DFT results

With PBEsol, we obtain for KLaZr$_2$O$_6$ [Pmm2] (under 6 GPa pressure) a longest K–X distance (X = first-shell neighbor) of 3.506 Å and a volume change of -3.785 %.

With PBEsol, we obtain for K$_2$Si$_4$O$_9$ (potassium tetrasilicate) [P$\bar{1}$] (-0.8% [100] uniaxial strain) a longest K–X distance (X = first-shell neighbor) of 3.070 Å and a mean transverse strain ε$_{trans}$ of 0.060 %.

Calculations on K$_4$Sb$_2$O$_5$ [Amm2] with PBE yield a longest K–X distance (X = first-shell neighbor) of 2.947 Å.

With PBE, we obtain for K5RbS6 [Amm2] (-4.5% biaxial strain in the (100) plane) a longest K–X distance (X = first-shell neighbor) of 3.311 Å and an out-of-plane strain normal to (100) of 4.445 %.

Calculations on KLuAg$_8$Sb$_4$ [C2/m] (under 1.5 GPa pressure) with PBE yield a longest K–X distance (X = first-shell neighbor) of 3.931 Å and a volume change of -2.734 %.

With PBE, we obtain for KAuO$_2$ (potassium aurate) [Cmcm] (-1% [001] uniaxial strain) a longest K–X distance (X = first-shell neighbor) of 2.909 Å and a mean transverse strain ε$_{trans}$ of 0.292 %.

With PBE, we obtain for K$_2$Zn$_3$P$_2$Br$_2$ [Ima2] a longest K–X distance (X = first-shell neighbor) of 4.364 Å.

With PBE, we obtain for KMnS$_2$ [C2/c] (+1.6% [100] uniaxial strain) a longest K–X distance (X = first-shell neighbor) of 3.540 Å and a mean transverse strain ε$_{trans}$ of -0.433 %.

Calculations on KBSi$_2$O$_6$ [P2$_1$2$_1$2$_1$] (+3% [001] uniaxial strain) with r²SCAN yield a longest K–X distance (X = first-shell neighbor) of 2.709 Å and a mean transverse strain ε$_{trans}$ of -0.496 %.

With PBEsol, we obtain for KFeCl3 [Pnma] a longest K–X distance (X = first-shell neighbor) of 3.324 Å.

With PBEsol, we obtain for KAuS [Cmcm] (-0.8% [001] uniaxial strain) a longest K–X distance (X = first-shell neighbor) of 3.835 Å.

Calculations on K$_6$Si$_2$O$_7$ [P2$_1$/c] (under 4 GPa pressure) with r²SCAN yield a longest K–X distance (X = first-shell neighbor) of 2.917 Å and a volume change of -7.038 %.